- CsMnBiCl6 (P312): TASK (remark: doubtful) electron band mass 2.30 m_e
- NaInHfF6 (P312): DFT (PBEsol) electron band mass 0.72 m_e
- Al4SiC4 (P6_3mc), at 1.5 GPa: GLLB-SC electron band mass 0.35 m_e
- Al2SSe2 (Cc), -1% uniaxial strain along [001]: GLLB-SC electron band mass 0.28 m_e
- Ti2PdS6 (P-1): HSE06+D3 electron band mass 0.40 m_e
- Lu3AlO6 (R3), at 9 GPa: r2SCAN meta-GGA electron band mass 0.46 m_e
- C3Br5AuClN (P2_1/m): r2SCAN+D3(BJ) (remark: doubtful: the cell's symmetry or starting geometry may have kept it from a lower structure) electron band mass 1.23 m_e
- Ba2CaSe2F2 (P-4m2): DFT (PBEsol) electron band mass 0.85 m_e
- Ag3BiGa2Se6 (I-4): r2SCAN meta-GGA electron band mass 0.64 m_e
- Rb2CuBrCl2I (Amm2): r2SCAN meta-GGA (remark: not the ground state; doubtful) electron band mass 1.01 m_e
- C5H10N10O2 (P-1), at 0.5 GPa: rVV10 (remark: doubtful: the cell isn't fully relaxed) electron band mass 5.82 m_e
- Cu2CdSiS3Te (Cm): HSE06 hybrid DFT electron band mass 0.21 m_e
- CH7P7O4 (Pc), -1% biaxial strain in the (100) plane: r2SCAN+D3(BJ) (remark: doubtful: the result may have an error that comes from the set-up or the analysis) electron band mass 2.53 m_e
- Mg2Pb3S3Se2 (Imm2), at 2 GPa: DFT (PBEsol) electron band mass 0.24 m_e
- Fe4Sb4Se3S (P1): r2SCAN meta-GGA (remark: doubtful) electron band mass 3.74 m_e
- C5FeO5 (C2/c), +2.4% biaxial strain in the (100) plane: HSE06+D3 electron band mass 3.72 m_e
- C4H12Si (Pnma), at 4 GPa: r2SCAN+D3(BJ) electron band mass 0.60 m_e
- In2Ga2STe3 (P3m1): r2SCAN+D3(BJ) electron band mass 0.13 m_e
- SrGeF6 (strontium hexafluorogermanate) (R-3): BLYP electron band mass 0.67 m_e
- LiNbO3-type zinc metagermanate (R3c), at 1.5 GPa: TASK electron band mass 0.29 m_e
- RbCN (R3m): DFT-LDA electron band mass 0.89 m_e
- Ba2N6IBr (Pm): MS0 electron band mass 0.90 m_e
- cooperite (platinum(II) sulfide), +1.5% biaxial strain in the (001) plane: r2SCAN meta-GGA electron band mass 1.03 m_e
- In2Ga4TeS3Se2 (Cm), +1.5% shear strain between [010] and [001]: r2SCAN+D3(BJ) electron band mass 0.27 m_e
- PoSe2 (C2/m): HSE06+D3(BJ) (remark: doubtful) electron band mass 0.11 m_e
- Ba4SbTe2I (Cmme): r2SCAN meta-GGA electron band mass 0.37 m_e
- α-magnesium sesquicarbide: PBEsol+D3 electron band mass 0.44 m_e
- CsSnBiBr6 (P312): DFT (PBEsol) electron band mass 0.63 m_e
- Ca6W2N6O (R-3), at 9 GPa: r2SCAN meta-GGA electron band mass 1.33 m_e
- WTe2 (tungsten ditelluride) (P-6m2), -1.5% biaxial strain in the (0001) plane, other dimensions held: r2SCAN meta-GGA electron band mass 0.44 m_e
- C2H8IN (C2/m), at 3 GPa: rVV10 (remark: doubtful) electron band mass 0.69 m_e
- CuSbS2 (copper antimony disulfide) (R3m): DFT (PBEsol) electron band mass 0.75 m_e